DFT results

The (131) surface of Hf6N5 (space group C2/m) (ending in Hf6N5 over Hf6N5) was studied in r²SCAN, where its outer atoms move out from slab middle (Hf) equals -0.10 Å and its outer atoms move out from slab middle (N) equals 0.09 Å.
Within r²SCAN, the (021) surface of LaBiO4 (space group C2/c) (ending in half a plane of O over O, half a plane of O and O) is found to have an outer atoms move out from slab middle (O) of -1.22 Å.
Within r²SCAN, the (010) surface of SrPtIn4 (space group Cmcm) (ending in half a plane of In over In) is found to have an outer atoms move out from slab middle (In) of -0.22 Å.
Within r²SCAN, a (010)-oriented surface of Ca₃Ag₂In₄ (space group C2/m) (Ca₃Ag₂In₄ termination above Ca₃Ag₂In₄) is found to have an outer atoms move out from slab middle (Ag) of -0.16 Å and an outer atoms move out from slab middle (In) of 0.17 Å.
Within r²SCAN, the (010) surface of Y6PtSe5 (space group C2/m) (ending in Se over Se and 2 Y) is found to have an outer atoms move out from slab middle (Se) of 0.00 Å.
The (111) surface of spinel Y2CdS4 (space group Fd-3m) (ending in half a plane of Y over Cd) was studied in r2SCAN+rVV10, where its outer atoms move out from slab middle (Y) equals -0.31 Å.
Within r²SCAN, a (112̄0)-oriented surface of NaY₃SiS₇ (space group P6₃) (half a plane of Na₂Si₂S₂ termination above 2 S) is found to have an outer atoms move out from slab middle (Si) of -1.05 Å, an outer atoms move out from slab middle (S) of -0.15 Å and an outer atoms move out from slab middle (Na) of 0.35 Å.
A (100)-oriented surface of TaNb₂Mo₃ (space group P4/mmm) (half a plane of Mo termination above TaNb₂) was studied in r²SCAN, where its outer atoms move out from slab middle (Mo) equals -0.14 Å.
Within r²SCAN, a (001)-oriented surface of Bi₂Te₂O₇ (space group C2/m) (half a plane of O termination above Te) is found to have an outer atoms move out from slab middle (O) of -0.75 Å.
Within r²SCAN, a (010)-oriented surface of VO₂ (space group Pbca) (O termination above V) is found to have an outer atoms move out from slab middle (O) of 0.01 Å.
Within r²SCAN, a (100)-oriented surface of BaMg₂Pt (space group Cmcm) (BaMg₂Pt termination above BaMg₂Pt) is found to have an outer atoms move out from slab middle (Mg) of -0.03 Å, an outer atoms move out from slab middle (Pt) of -0.30 Å and an outer atoms move out from slab middle (Ba) of -0.01 Å.
A (001)-oriented surface of V₅Se₄ (space group C2/m) (Se termination above V) was studied in r²SCAN, where its outer atoms move out from slab middle (Se) equals 0.03 Å.